First-principles data

Task: estimate the B3LYP-D4/C-PCM with 12 explicit outer waters result for aqueous [Se(OH)3]⁺ (trigonal pyramidal, singlet).
Answer: mean bond length from Se to hydroxide 1.733 Å, mean number of hydrogen bonds donated to the outer waters 3 and mean number of hydrogen bonds accepted from the outer waters 1.5